Computed values

We ran SevenNet-0+D3(BJ) (machine-learned potential) on Nb6AsP5 (C2) and found that its incompressibility is 189 GPa. When a (110)-oriented surface of L10 FeNi (5.2-Å-thick slab) is calculated with AM05, the specific surface energy is 3.01 J/m2. When neutral Se on the Zn site in pyrite-type ZnSe2 (Pa-3) (zinc-rich, 24 atoms/cell) is calculated with DFT-LDA (remark: doubtful: it includes the strain energy of another functional's geometry), the E_form is 3.32 eV. When BaPbSr2Hf4O12 (I4/mmm) is calculated with r2SCAN meta-GGA (remark: doubtful: it includes the strain energy of another functional's geometry), the ΔHf is -3.50 eV/atom. When a (100)-oriented surface of TiW2 (C2/m) (7.8-Å-thick slab) is calculated with DFT (PBE), the WF is 3.68 eV. We ran DFT (PBE) on Zr substituting for Sc in rock-salt ScN (substitution level 1/16) and found that its lattice constant a is 4.521 Å, its average bond length at the dopant site (6 nearest neighbors) is 2.243 Å and its volume change per atom is 0.248 %. We ran DFT (PBEsol) on a (001)-oriented surface of scheelite-type YAsO4 (I41/a) (8.4-Å-thick slab) and found that its computed band gap is 3.70 eV. We ran rev-vdW-DF2 on HfZrTa4Nb6N12 (Cm) and found that its average DOS within approximately ±0.4 eV of the Fermi level is 0.272 states/eV per atom. We ran SevenNet-0 (machine-learned potential) on a (11-20)-oriented surface of In2GaAl2P5 (R3m) (8.0-Å-thick slab) and found that its specific surface energy is 0.61 J/m2. We ran DFT-LDA on a neutral C vacancy (site 1 of 2) in 4H-SiC (P63mc) (32-atom cell) and found that its computed largest energy gap near the Fermi level is 0.847 eV and its computed E_gap (HOMO-LUMO) is 0.044 eV. Experiment gives undoped SiC (4H, P63mc) a band gap of 3.26 eV (below 5 K). We ran DFT (PBE) on Ba2CaHfZr2O9 (Amm2) and found that its electron band mass is 0.61 m₀. We ran r2SCAN meta-GGA on the (010) surface of InSn (Cmme) (9.3 Å film) and found that its specific surface energy is 0.40 J/m2. We ran DFT (PBE) on a (10-10)-oriented surface of wurtzite InN (P63mc) (9.3-Å-thick slab) and found that its specific surface energy is 1.18 J/m2. When a 2D slab of Sn2SSe (Amm2) (4L) is calculated with DFT-LDA (remark: doubtful), the conduction band minimum below the vacuum level is 4.14 eV. When Al4P3As (Cm) is calculated with DFT (PBE) (remark: doubtful), the electron band mass is 0.32 m₀. When a 2D slab of Sb4Se3Te3 (Cm) (number of layers: 1) is calculated with DFT-LDA, the computed band gap is 0.70 eV. Experimentally, bulk Sb2Se1.5Te1.5 (alloy) has an optical gap of 0.09 eV (optical properties). When a (010)-oriented surface of Ta5NbC3N3 (Amm2) (9.1-Å-thick slab) is calculated with r2SCAN meta-GGA, the avg. NN distance rNN is 2.052 Å, the film thickness measured between the outermost atomic centers is 8.084 Å and the separation of the closest pair of atoms is 1.951 Å. We ran PET-MAD-S 1.6 (machine-learned potential) on In2Al2Se5S (C2) and found that its incompressibility is 76 GPa. We ran r2SCAN meta-GGA on a 2D slab of hexagonal GaTe (P63/mmc) (3L) and found that its ionization potential (IP) is 4.98 eV. Experiment gives GaTe (C2/m) an ionisation energy of 4.95 eV. When a 2D slab of HfZr2S6 (C2/m) (2L) is calculated with PBE+D3(BJ), the cleaving energy is 0.42 J/m2. We ran DFT-LDA on neutral Se on the Bi site in Bi2Te2Se (R-3m) (calculated in a cell of 35 atoms) (remark: doubtful) and found that its total spin magnetic moment of the cell is 0.000 Bohr magnetons and its maximum local spin moment is 0.000 Bohr magnetons. When a sheet of In5AlTe6 is calculated with AM05 (remark: doubtful), the ionization potential (IP) is 5.18 eV. When a (100)-oriented surface of AgCuAl (I4mm) (4.7-Å-thick slab) is calculated with MACE-MPA-0 (machine-learned potential), the specific surface energy is 1.19 J/m2. When the (100) surface of Sr2ZrSnO6 (I4/m) (8.7 Å film) is calculated with HSE06@PBE, the computed direct band gap is 4.243 eV.